First-principles data

We ran PBEsol on an individual Au atom on the (110) surface of Ag (remark: the same calculation in r2SCAN+rVV10 missed its lab check on metal adatoms) and found that its adsorption energy from the free atom (negative if bound) is -3.587 eV. When a single Co adatom on Cu(111) with a quarter monolayer of C is calculated with PBEsol (remark: the same calculation in r2SCAN+rVV10 missed its lab check on metal adatoms; the adatom is metastable, as it's lower once it enters or rearranges the surface; functionals disagree on its spin; the added element's arrangement is assumed), the adsorption energy from the free atom (negative if bound) is -7.096 eV. We ran PBEsol on a single fluorine adatom on a bare MgO(100) surface (remark: not checked against measurements) and found that its adsorption energy from the free atom (negative if bound) is -2.366 eV. When a single W adatom on two layers of pseudomorphic Ir on Ru(0001) is calculated with PBEsol (remark: the same calculation in r2SCAN+rVV10 missed its lab check on metal adatoms; the added element's arrangement is assumed), the adsorption energy from the free atom (negative if bound) is -7.819 eV. When a single Ir adatom on Al(111) with both in-plane lattice constants reduced by 1.5% is calculated with RPBE (remark: the same calculation in r2SCAN+rVV10 missed its lab check on metal adatoms), the adsorption energy from the free atom (negative if bound) is -6.165 eV.